Computed values

Q: What does rev-vdW-DF2 give for Mo(N(CH3)2)3 on Si-terminated Mo5Si3(110)?
A: The q_ads (Bader) is -0.25 e, the work-function difference between the surface with and without the adsorbate, one adsorbate per 1.68 nm² is -1.05 eV and the top harmonic vibrational frequency of the adsorbed species is 3033 cm⁻¹.

Task: estimate the r²SCAN+rVV10 result for HBr adsorbed on OH-terminated amorphous SiO2 (4.1 OH nm⁻²) (adsorbed as the whole molecule, 0.69 per square nanometre) (remark: one small patch, and a learned potential made the glass; the surface is metastable, as it has a lower form).
Answer: d_min(H···O) for Br-H···O hydrogen bonds donated by the adsorbate 1.60 angstrom and largest adsorption-induced change in Br-H bond length 0.076 angstrom

Q: What does r²SCAN-D4//PBE0-D3(BJ) give for the gas-phase reaction SiMe(NMe2)3 + H2O → SiMe(NMe2)2(OH) + HNMe2 (remark: not checked against measurements; the barrier from the reactants' complex may be much higher)?
A: The enthalpy of activation at 298 K (one step, relative to separated reactants) is 80.4 kJ mol⁻¹.

Task: estimate the HSE06 ΔSCF on r²SCAN geometries result for an In atom (neighbours O at 2.08, 2.15, 2.17, 2.22, 2.31 and 2.32 Å; nearest metal Zn at 3.23 Å; 2.85 Å from the defect) at interstitial H (charge +1; as a hydroxyl; nearest metals Zn at 2.6 Å, In at 2.7 Å, In at 2.8 Å, Ga at 3.2 Å and Ga at 3.2 Å) in low-density amorphous structure of InGaZnO4 at 5.53 grams per cubic centimetre (remark: not checked against measurements; a learned potential made the glass; includes a lasting rearrangement of the glass; without the cell's charged background, about 0.2 eV higher per unit of positive charge).
Answer: In 3d core-level shift (CLS) from the mean In binding energy in the pristine film 0.04 eV

Task: estimate the r²SCAN+rVV10 result for the reaction O-SiMe3* + AlMe3 → O-AlMe2* + SiMe4 (inhibitor's displacement; following O-H* + SiMe3(NMe2) → O-SiMe3* + HNMe2; the grafted Si is bonded to one O of the surface) on hydroxylated α-Al2O3 substrate, (0001) face, bridging OH site density 15.3 nm⁻² (surface supercell of 1.37 nm²) (remark: other bonds change too).
Answer: zero-point energy correction to the activation energy from the adsorbed state -0.03 eV, ZPE correction to the transition state energy, referenced to the separated reactants 0.00 eV and change in the reaction energy on including ZPE, for separated reactants going to separated products 0.05 eV

Task: estimate the harmonic transition-state theory on r²SCAN+rVV10//rev-vdW-DF2 result for the reaction AlHF2* → AlF2* + H* on Mo(110) (remark: the same calculation in rev-vdW-DF2 missed its lab check on barriers).
Answer: log10 of the site-normalized backward rate constant in s⁻¹ at unit coverages, 300 °C 12.9 and base-10 logarithm of the reactive sticking coefficient at 300 °C 0.0

Task: estimate the LAK + Boltzmann transport with a constant mean free path result for tetragonal LiPdH (#123) (after r2SCAN structural relaxation) (remark: the same calculation in r2SCAN missed its lab check).
Answer: Hall carrier concentration nH at 295 K (from the magnitude of the mean RH) 7.14 ×10²² cm⁻³ and carrier Hall mobility normalised to a mean free path of 1 nm at 295 K 0.601 cm2/V·s

Task: estimate the HSE06 result for substitutional cobalt on the silicon site in 4H-SiC (4H polytype, charge -1, spin 2, on the hexagonal site of Si, about Cs symmetry, nucleus: C with 4 Si at 1.88 to 1.89 Å, 4.75 Å from the atom with the most spin, mean of 3 alike) (remark: the ground state is unsure).
Answer: smallest-magnitude principal value of the ¹³C hyperfine tensor 2.29 MHz, ¹³C hyperfine tensor eigenvalue with the second-largest absolute value 2.33 MHz, ¹³C hyperfine principal value Azz (largest in magnitude) 4.06 MHz and part of the ¹³C hyperfine constant a_iso due to core-electron spin polarization -0.42 MHz

Q: What does ωB97M-V//ωB97X-D3(BJ) give for the gas-phase dissociation V(O)H3⁺ (rearranged) → V(O)H2⁺ (rearranged) + H (remark: not checked against measurements; unsure, as CCSD(T) disagrees; spin-contaminated; lacks the spin-orbit correction)?
A: The 0 K dissociation energy is 2.30 eV.

Task: estimate the transition-state theory on r²SCAN+rVV10 result for bis(cyclopentadienyl)dihydridomolybdenum adsorbed on a full inhibitor layer of aniline (bound by aniline → C6H6N* + ½ H2; 4.5 per nm²), less one molecule per cell, on bare TiN(100) (1.78 nm² cell, gas at 10 Pa) (remark: not checked against measurements; with estimated vibrations).
Answer: log10 of the equilibrium fractional coverage by the intact molecule at 250 °C, ignoring reactions -9.0

Q: What does binary-encounter-Bethe (BEB) theory on Hartree-Fock orbitals with an ωB97M-V threshold give for gaseous HfCl3(acac) (name: (acetylacetonato)trichlorohafnium) (remark: not checked against measurements; Hartree-Fock's electronic state may differ from DFT's)?
A: The electron-impact total ionization cross section (TICS) at 70 eV is 25.2 Å², the electron-impact total ionization cross section (TICS) at 100 eV is 24.9 Å², the electron-impact total ionization cross section (TICS) at 200 eV is 20.0 Å², the electron-impact total ionization cross section (TICS) at 500 eV is 11.9 Å² and the electron-impact total ionization cross section (TICS) at 1000 eV is 7.25 Å².

Q: What does CCSD(T) with measured sublimation enthalpies and rev-vdW-DF2's formation energy of the solid give for the reaction Ti(N(CH3)2)2Cl2(g) + 1/2 [AlCl3]2(g) + 3/2 H2(g) → TiAl(s) + 2 CH3NCH2(g) + 5 HCl(g)?
A: The enthalpy change of the reaction at 298 K is 8.60 eV.

Q: What does ωB97M(2)//PBE0-D3(BJ) give for the gas-phase reaction CH3C(CH2)OH → CH3CCH + H2O (remark: not checked against measurements)?
A: The ΔrH(298 K) is 117.7 kJ mol⁻¹.

Task: estimate the PBE0-D3(BJ)//ωB97X-D3(BJ) result for the gas-phase dissociative electron attachment e⁻ + i-C3F7CN → i-C3F7 + CN⁻ (parent molecule: heptafluoroisobutyronitrile) (remark: not checked against measurements).
Answer: thermochemical threshold Eth(0 K) 0.79 eV

Q: What does HSE06 ΔSCF on r²SCAN geometries give for substitutional carbon on the nitrogen site adjacent to substitutional boron on the silicon site in beta-Si3N4 (charge 0, on the N site with 3 Si at 1.73 Å, atom: B with 3 N at 1.58 to 1.63 Å and 1 C at 1.75 Å, part of the defect) (remark: such values missed their lab check, which had only other elements)?
A: The B 1s XPS chemical shift vs. B on the Si site (q = -1) is -0.03 eV.

Q: What does B3LYP-D4/C-PCM give for the first intermediate of the wet-etch step in which aqueous H3PO4 breaks the Si-N bond of the silicon nitride cluster Si(NHSiH3)2F-NHSiH3 (3 further explicit waters, etchant at 1 mol/L, associative path; at this point: adduct)?
A: The Si(central)–N(leaving) bond length is 1.754 angstrom, the new Si–O bond length is 1.955 angstrom and the angle subtended at the central atom by the added group and the leaving group is 91 °.

Q: What does LDA give for cation-deficient wurtzite GaN with 4.17% of cation sites vacant to compensate Zr on 12.5% of cation sites (zero external stress, random alloy modelled by one Ga40Zr6N48 SQS, no domain walls) (remark: not checked against measurements)?
A: The C11 is 301 GPa, the C12 is 134 GPa, the C13 is 105 GPa, the C33 is 275 GPa and the C44 is 80 GPa.

Task: estimate the rev-vdW-DF2//r²SCAN+rVV10 result for the reaction Mg(C5H5)2(g) → MgC5H5* + C5H5* (dissociative adsorption; MgC5H5 goes to the As atom and C5H5 to the Ga atom) at two bonded surface atoms (bare Ga and bare As) on clean GaAs (110) facet (surface supercell of 1.35 nm²) (remark: not checked against measurements).
Answer: precursor-state adsorption energy before reaction (negative = bound) -0.66 eV and E(product) − E(separated reactants) -0.55 eV

Q: What does LAK + Boltzmann transport with a constant mean free path give for orthorhombic LuNiGa2 (#63) (r²SCAN geometry, a < c < b setting) (remark: not checked against measurements)?
A: The transverse orbital magnetoresistance Δρ/ρ at Bλ = 100 T nm (averaged over three axes) is 1.4 %, the transverse orbital magnetoresistance Δρ/ρ at Bλ = 1000 T nm (averaged over three axes) is 27 %, the longitudinal orbital magnetoresistance Δρ/ρ at Bℓ = 100 T nm, averaged over three axes is 0.35 % and the longitudinal orbital magnetoresistance Δρ/ρ at Bℓ = 1000 T nm, averaged over three axes is 8.4 %.

Task: estimate the a collision-limit estimate on r²SCAN-D4//PBE0-D3(BJ) with Lindemann falloff result for the gas-phase reaction Ni(acac)2 → Ni(CH3C(O)CHCO)(acac) + CH3 (acac: acetylacetonate) (remark: not checked against measurements; the program warned about an electronic state; a ground state's spin is unsure).
Answer: log10(k_max / s⁻¹) at 300 °C in 100 Pa N2, with k_max an upper bound on the rate constant -5.2

Task: estimate the r2SCAN result for the P21/c monoclinic phase of HfO2 with In dopants on 12.5% of cation sites and Ta co-dopants on 12.5% (unstressed, disorder represented by a single Hf24In4Ta4O64 quasirandom cell) (remark: not checked against measurements).
Answer: energy relative to the polar o-phase (Pca2_1) -47.6 meV per formula unit

Task: estimate the rev-vdW-DF2 result for SiH2Cl(a) → SiH2(a) + Cl(a) on the Si-terminated (111) face of CoSi2 (remark: this method missed its lab check).
Answer: activation energy from the adsorbed reactant 0.23 eV

Task: estimate the HSE06 on r²SCAN+rVV10 geometries result for the (011) head-to-tail 90° domain wall in ferroelectric orthorhombic HfO2 (Pca21) (a twin that exchanges b and c, by the operation (a,c,-b)) (remark: not checked against measurements).
Answer: domain wall energy density 593.3 mJ/m² and coherent domain-wall motion barrier per step, with O kept in its cation tetrahedron 118.7 mJ/m²

Task: estimate the PBEsol on HSE06 geometries result for a hydrogen interstitial defect adjacent to a hydrogen interstitial defect in rutile (TiO2) (charge 0, spin 1, about C1 symmetry, nucleus: O with 3 Ti at 1.87 to 2.03 Å, 5.85 Å from the atom with the most spin).
Answer: isotropic hyperfine interaction with the oxygen-17 nucleus 1.86 MHz, b(¹⁷O) in A∥ = a + 2b -0.90 MHz and ∫(ρ↑ − ρ↓) dV over the atom's Voronoi cell 0.011 electrons